compound & symmetry & functional & remark & bulk over shear modulus & longitudinal sound speed [km/s] & transverse sound speed [km/s] & mean sound speed [km/s] & Debye temperature [K] & minimum lattice thermal conductivity [W/(m K)] \\
\hline
Co2CrGe & Fm-3m & DFT-r2SCAN & metallic, and in good metals electrons carry most of the heat & 2.25 & 6.35 & 3.36 & 3.75 & 495 & 1.4 \\
TiPd5In4 & P4/mmm & DFT-r2SCAN & metallic, and in good metals electrons carry most of the heat & 3.40 & 4.36 & 2.00 & 2.26 & 261 & 0.70 \\
CaAl2Se4 & Cccm & r2SCAN+rVV10 & - & 1.74 & 4.27 & 2.43 & 2.71 & 276 & 0.60 \\
ScPt9Al2 & P4/mmm & DFT-r2SCAN & metallic, and in good metals electrons carry most of the heat & 2.49 & 4.63 & 2.36 & 2.65 & 319 & 0.85 \\
ScNbRh6 & Fm-3m & DFT-r2SCAN & metallic, and in good metals electrons carry most of the heat & 1.83 & 6.21 & 3.49 & 3.88 & 473 & 1.2 \\
Ba2Co5Ge4 & C2/m & DFT-r2SCAN & metallic, and in good metals electrons carry most of the heat & 1.71 & 4.14 & 2.37 & 2.64 & 292 & 0.68 \\
Y3ZrAl8 & R3m & DFT-r2SCAN & metallic, and in good metals electrons carry most of the heat & 1.20 & 6.95 & 4.37 & 4.81 & 532 & 1.2 \\
Ba2Ag2F7 & C2/m & DFT-r2SCAN & - & 3.14 & 3.51 & 1.66 & 1.87 & 216 & 0.57 \\